transition-state theory on r2SCAN+rVV10 run on amorphous TiO2 surface bearing 4.1 OH groups per nm², reaction O-H* + Ru(tmm)(CO)3 → O-Ru(CO)3(tmm·H)* (Ru(tmm)(CO)3 = tricarbonyl(trimethylenemethane)ruthenium) at a full inhibitor layer of butanethiol (bound by BuSH + OH* → C4H9S* + H2O; 2.7 per nm²), supercell area 1.46 nm², p_gas = 10 Pa (remark: not checked against measurements; a higher saddle may lie on the way; a surface atom is drawn up, over an unknown barrier; an unconfirmed saddle; one patch of a glass that a learned potential made; with estimated vibrations) finished: log10(A / s⁻¹) for the reaction from the adsorbed state at 250 °C = 12.7, log10 of the surface reaction rate constant relative to the adsorbed state, k in s⁻¹, T = 250 °C = -4.1